First-principles data

NaCl [Fm-3m], in shear on (110) along [1-10], other stresses relaxed
functional: r²SCAN
remark: past the first instability in r2SCAN
bond distance r_Na–Cl (bond with the largest elongation, shear strain 14.9%): 3.075 Å
bond distance r_Na–Cl (bond with the largest elongation, shear strain 15.8%): 3.095 Å
bond distance r_Na–Cl (bond with the largest elongation, shear strain 16.6%): 3.115 Å
bond distance r_Na–Cl (bond with the largest elongation, shear strain 17.5%): 3.135 Å
bond distance r_Na–Cl (bond with the largest elongation, shear strain 18.4%): 3.155 Å
bond distance r_Na–Cl (bond with the largest elongation, shear strain 19.2%): 3.176 Å